Computed values

PET-OMat-S (machine-learned potential) gives Cs4AsP5 in Cm, no. 8 (remark: doubtful: the cell and its end members may not have kept one structure) an E_mix (ref. Cs2As3 and Cs2P3, both Fmmm) of 8.639 meV atom⁻¹.
vdW-DF3-opt1 gives Cs2AsP2 in C2/m, no. 12 (remark: doubtful: the cell and its end members may not have kept one structure) an E_mix (ref. Cs2As3 and Cs2P3, both Fmmm) of 19.58 meV atom⁻¹.